First-principles data

Q: What does ωB97M-V//ωB97X-D3(BJ) give for the gas-phase dissociative ionization e⁻ + SnCl(NMe2)2 → Sn(NMe2)2⁺ + Cl + 2 e⁻ (remark: not checked against measurements)?
A: The thermochemical threshold Eth(0 K) is 9.38 eV.

Q: What does ωB97M-V//ωB97X-D3(BJ) give for the gas-phase dissociative electron attachment e⁻ + SH(OiPr) → SH⁻ + OiPr (remark: not checked against measurements)?
A: The thermochemical threshold Eth(0 K) is 0.35 eV.

Task: estimate the B2GP-PLYP-D3(BJ)//ωB97X-D3(BJ) result for dissociative electron attachment to gas-phase GaH₃(PH₃) yielding H⁻ and GaH₂(PH₃) (remark: not checked against measurements).
Answer: thermochemical threshold Eth(0 K) 2.86 eV

Q: What does r2SCAN-D4//ωB97X-D3(BJ) give for the gas-phase dissociative ionization e⁻ + TiHCl → TiCl⁺ + H + 2 e⁻ (remark: not checked against measurements)?
A: The thermochemical threshold Eth(0 K) is 9.86 eV.

Q: What does r2SCAN-D4//ωB97X-D3(BJ) give for Ga(NH₂)₂⁻ formation by electron attachment to gas-phase GaCl(NH₂)₂ with loss of a neutral chlorine atom (remark: not checked against measurements)?
A: The thermochemical threshold Eth(0 K) is 3.15 eV.

Task: estimate the r2SCAN-D4//ωB97X-D3(BJ) result for dissociative ionization of gaseous InHF₂ into InF₂ + H⁺ + 2 e⁻ by electron impact (remark: not checked against measurements).
Answer: thermochemical threshold Eth(0 K) 16.39 eV

Task: estimate the ωB97M-V//ωB97X-D3(BJ) result for the gas-phase dissociative ionization e⁻ + TMDSO → (CH3)2SiHOSiH(CH2)CH3⁺ (rearranged) + H + 2 e⁻ (parent molecule: 1,1,3,3-tetramethyldisiloxane) (remark: not checked against measurements).
Answer: thermochemical threshold Eth(0 K) 9.75 eV

Q: What does PBE0-D3(BJ)//ωB97X-D3(BJ) give for dissociative ionization of gaseous ScBr₂(NH₂) into ScBr(NH₂) + Br⁺ + 2 e⁻ by electron impact (remark: not checked against measurements)?
A: The thermochemical threshold Eth(0 K) is 16.42 eV.

Task: estimate the r2SCAN-D4//ωB97X-D3(BJ) result for the electron-induced dipolar dissociation of gaseous CoOF into F⁻ and CoO⁺ (remark: not checked against measurements).
Answer: thermochemical threshold Eth(0 K) 10.57 eV

Q: What does B2GP-PLYP-D3(BJ)//ωB97X-D3(BJ) give for the reaction Si₂Cl₆(g) + e⁻ → SiCl₃⁺(g) + SiCl₃(g) + 2e⁻ (remark: not checked against measurements)?
A: The thermochemical threshold Eth(0 K) is 11.14 eV.

Q: What does B2GP-PLYP-D3(BJ)//ωB97X-D3(BJ) give for the gas-phase dissociative electron attachment e⁻ + Zr(OEt)4 → Zr(OEt)3 + OEt⁻ (remark: not checked against measurements)?
A: The thermochemical threshold Eth(0 K) is 3.32 eV.

Q: What does r2SCAN-D4//ωB97X-D3(BJ) give for the gas-phase ion-pair formation e⁻ + n-Si4H10 → SiH3SiH2SiH2⁺ + SiH3⁻ + e⁻ (parent molecule: tetrasilane) (remark: not checked against measurements)?
A: The thermochemical threshold Eth(0 K) is 8.62 eV.

Q: What does PBE0-D3(BJ)//ωB97X-D3(BJ) give for the gas-phase dissociative ionization e⁻ + S(OH)(OiPr) → S(OH)⁺ + OiPr + 2 e⁻ (remark: not checked against measurements)?
A: The thermochemical threshold Eth(0 K) is 12.05 eV.

Q: What does PBE0-D3(BJ)//ωB97X-D3(BJ) give for the gas-phase dissociative ionization e⁻ + Ru(allyl)Br(CO)2 → Ru(allyl)Br(CO) + CO⁺ + 2 e⁻ (remark: not checked against measurements)?
A: The thermochemical threshold Eth(0 K) is 15.29 eV.

Q: What does B2GP-PLYP-D3(BJ)//ωB97X-D3(BJ) give for electron-impact cracking of NiI(NH₂) gas to Ni(NH₂)⁺ + I + 2e⁻ (remark: not checked against measurements)?
A: The thermochemical threshold Eth(0 K) is 10.11 eV.

Task: estimate the CCSD(T)//ωB97X-D3(BJ) result for the electron-induced dipolar dissociation of gaseous GaHFCl into Cl⁻ and GaHF⁺ (remark: not checked against measurements).
Answer: thermochemical threshold Eth(0 K) 8.78 eV